First-principles data

According to r2SCAN ΔSCF on r2SCAN+rVV10 geometries, a surface O atom (bonded to Si, and to C of the adsorbate; 1.8 Å below the adsorbate-free surface's top heavy atom) beside reacted CF2 (inserted into a surface Si-O bond) on dried amorphous SiO2 surface with strained, exposed Si and a free OH density of 1.4 nm⁻² (θ = 0.69 nm⁻²) (remark: its lab check passed, but had no case like this; one small patch, and a learned potential made the glass; the surface is metastable, as it has a lower form; other products may be lower) has a core-level O 1s binding energy (from the vacuum level of the adsorbate-free surface, calibrated to one measured line) of 538.79 eV, a core-level O 1s binding-energy shift (relative to the substrate's own line) of 0.62 eV, an initial-state part of the O 1s shift (relative to the substrate's own line) of 0.67 eV and a final-state (screening) part of the O 1s shift (relative to the substrate's own line) of -0.05 eV.
At the r2SCAN+rVV10//rev-vdW-DF2 level, CH3NHCH2(ads) → CH3NHCH(ads) + H(ads) on the Ni(111) surface (remark: not checked against measurements) shows a reaction energy (each species adsorbed separately) of 0.00 eV.
According to rev-vdW-DF2//r2SCAN+rVV10, the reaction O-H* + Mo(PhEt)2 → O-Mo(PhEt)(PhEt·H)* (Mo(PhEt)2 = bis(ethylbenzene)molybdenum) at a full inhibitor layer of (dimethylamino)trimethylsilane (bound by SiMe3(NMe2) + H* → SiC3H9* + C2H7N; 2.7 per nm²) on a-Al2O3 (7.2 OH/nm²) (surface cell area 1.11 nm²) (remark: not checked against measurements; a spectator ligand has slipped on or left its metal; one patch of a glass that a learned potential made; the slab has a lower form) has a transition-state energy (relative to the separated reactants) of 3.53 eV, a shift of the transition-state energy by the inhibitor (inhibited less uninhibited surface, each at its best site) of 3.07 eV and a reaction energy (from the separated reactants to the adsorbed products) of 2.48 eV.
At the DFT (LDA) level, polar orthorhombic (Pca21) Hf0.5Zr0.5O2 with Si on 6.25% of the cation sites (single-domain (111) epitaxial film at -2% in-plane biaxial strain, single Hf15Zr15Si2O64 SQS, 1 ∥ long axis, 3 ∥ polarization defined relative to the fluorite phase) (remark: not checked against measurements) shows an elastic constant C11 of 381 GPa, an elastic constant C22 of 404 GPa, an elastic constant C33 of 391 GPa, an elastic constant C23 of 150 GPa, an elastic constant C13 of 139 GPa and an elastic constant C12 of 169 GPa.